First-principles data

* adsorbate-free Mo(110) paired with AlN(0001) bearing one NH2 or NH3 on each surface Al atom in a 3:1 ratio, initial uptake of MoO2Cl2 after the inhibitor (dimethylamino)trimethylsilane (100 Pa; a layer with a one-molecule gap in each cell wherever it stays), precursor at 10 Pa: transition-state theory on r2SCAN+rVV10 (no better than guessing on published processes) (remark: this method missed its lab check on sticking probabilities; first steps on ideal surfaces, not a film's selectivity; the limits are for a further step that takes 1 s or no time; this approach missed its lab check on selectivity; uptake on AlN is rough; uptake on Mo(110) may be too high) lower limit of log10 of the uptake rate on Mo(110) over that on AlN (250 °C) 2.1, lower limit of log10 of the uptake rate on Mo(110) over that on AlN (400 °C) 2.9, lower limit of log10 of the uptake rate on Mo(110) over that on AlN (550 °C) 3.4, upper limit of log10 of the uptake rate on Mo(110) over that on AlN (250 °C) 5.4, upper limit of log10 of the uptake rate on Mo(110) over that on AlN (400 °C) 5.5, upper limit of log10 of the uptake rate on Mo(110) over that on AlN (550 °C) 5.5